Calculated properties

A rhenium dopant on a tin site in rutile stannic oxide [P42/mnm] (spin magnetic moments of 1 and 2 μB in charge states +2 and +1, respectively) was studied in DFT-HSE06 (remark: such energies were too low in their lab check), where its photon energy of vertical emission on electron capture at charge +2, if radiative equals 0.25 eV, its vertical excitation energy from the defect level to the CBM, initial charge state +1 equals 1.93 eV, its classical (Franck-Condon) emission energy for radiative hole capture at charge +1 equals 0.93 eV and its vertical optical transition energy for hole ionization at q = +2 equals 2.61 eV.
Within r2SCAN+rVV10, a free-standing ZrO2 slab (parent phase: polar orthorhombic Pca21, orientation: (001), cation layers: 8) (c is the polar axis, no adsorbates, in-plane lattice allowed to relax, areas and surface polarity labels refer to the as-cut slab) (remark: not checked against measurements; the film left that phase as it relaxed, and what it became depends on the search) is found to have an energy saved by letting the in-plane lattice relax of 34.8 meV per cation.
P on Si's site next to a vacancy of Si in ZrSiO4 [I41/amd] (charge 0, spin 1/2, about Cs symmetry, nucleus: Zr with 8 O at 2.11 to 2.26 Å, 2.15 Å from the atom with the most spin) was studied in r2SCAN on HSE06 geometries, where its e²qQ/h (⁹¹Zr) equals -22.3 MHz and its Voronoi spin population of the atom equals -0.021 electrons.
An ordered monolayer of the carboxylic acid C7HF5O2 (R-COOH → RCOO* + H*, R = pentafluorophenyl, H* on a surface anion) on adsorbate-free monoclinic HfO2(001) surface (2-molecule cell, 2.53 molecules/nm²) was studied in rev-vdW-DF2 (remark: includes a rearrangement of the surface), where its mean number of adsorbate–substrate bonds equals 2 per molecule and its average distance from the adsorbate's O to the surface Hf atoms it is bonded to equals 2.18 Å.
Within HSE06-D3(BJ)//r2SCAN+rVV10, the reaction In(OiPr)* + F* + iPrOH(g) → In(OiPr)2* + HF(g) at a top In atom (originally bonded to 6 F) on (01-12) surface of InF3 (surface unit cell of 1.17 nm²) (remark: not checked against measurements; a state may be metastable) is found to have a reaction energy of ligand uptake of 0.25 eV.
Within optB88-vdW//rev-vdW-DF2, the elementary step Pt(CH2CHCH2)2* + O* → Pt(CH2CHCH2)* + CH2CH(CH2)O* on Pt(111) (remark: this method puts whole depositions too far uphill) is found to have a reaction energy with each species adsorbed separately of 0.04 eV.
Ge_i at the core of the undissociated screw dislocation in Si (elemental silicon) [Fd-3m] (Burgers vector 1/2⟨110⟩, line along ⟨110⟩, core structure: glide set, reconstructed with a double period, one defect per 15.4 Å of line) was studied in HSE06 on r2SCAN geometries (remark: not checked against measurements), where its stable q (core site, EF − EV = Eg/2) equals 0.00 e, its most stable charge state in the bulk with the Fermi level at mid-gap equals 2 e, its core-site defect level (0/-1) above bulk Ev equals 0.81 eV and its ε(+2/0) − E_VBM in the bulk equals 0.63 eV.
Within DFT-r2SCAN, a pair of substitutional Mn and Ti atoms on the Al sublattice of Al (aluminium) [Fm-3m] (spin-up/spin-down pair at r = 2.89 Å, sites 2.82 Å apart in the undistorted lattice, 4 matrix atoms neighbouring both, periodic cell of 108 sites) (remark: this method missed its lab check on indium's pairs in Cu and Ag) is found to have a binding energy (positive for attraction) of -0.098 eV.
A pair made of a fluorine dopant on an oxygen site and a silicon dopant on a hafnium site in HfZrO4 (hafnium zirconate) [Pc] (polar orthorhombic phase, Hf and Zr in alternate (001) planes, charge +1, at a 3-fold site of O, C1 symmetry, atom: the defect's Si, with 4 O and 1 Zr as neighbours) was studied in DFT-r2SCAN, where its largest wavenumber from the one-atom partial Hessian (rest of the lattice frozen) equals 723 cm^-1, its ν̃_E (intermediate-stiffness axis, all other atoms fixed) equals 655 cm^-1 and its Einstein-oscillator wavenumber ν̃_E for one atom vibrating along its axis of smallest force constant in an otherwise rigid lattice equals 522 cm^-1.
Within DFT-r2SCAN, an O atom (bonded to 2 Ga and 1 Zn at 1.82 to 1.97 Å) in In-Ga-Zn oxide (amorphous, 1:2:1 metal atomic ratio) (defect-free quenched configuration #5) (remark: such values missed their lab check; a learned potential made the glass; the sign means little, as η is near 1) is found to have a nuclear quadrupole coupling constant C_Q of ¹⁷O of -5.37 MHz and a quadrupolar asymmetry parameter ηQ of 0.93.
Within RPBE, Mn substituting for Si at the symmetric Σ3 [1-10] tilt grain boundary with (112) boundary plane in fluorite CoSi2 (areal solute density 1/1.04 nm⁻²) (remark: not checked against measurements) is found to have an energy change on moving the solute from a substitutional site in bulk CoSi2 to the most stable segregation site of -0.72 eV.
Within DD-r2SCAN, a pair made of a missing aluminum atom and a missing nitrogen atom in AlN (aluminium nitride) (μ_tot(q = +1) = 1 μB, μ_tot(q = 0) = 0 μB, q = 0 in a metastable atomic configuration) is found to have a (0/+) CTL above the VBM of 2.29 eV and a (0/+) CTL below the CBM of 4.36 eV.